Computed values

## the reaction RuOF4* + SiH3* → RuOF3* + SiH3F* on Ru(0001)
RPBE//rev-vdW-DF2 results
remark: only an estimate, as no saddle converged; a reactant or product has no intact minimum
activation energy relative to the separately adsorbed reactants: 0.54 eV

## reaction Mo(CH2CHCH2)* + H* → Mo* + CH3CHCH2* on Mo(111)
rev-vdW-DF2 results
remark: this method missed its lab check; the saddle is only one stage's, and another may be higher; DFT didn't follow the whole path; the saddle is mainly another motion than the bond's breaking
activation energy relative to the separately adsorbed reactants: 1.24 eV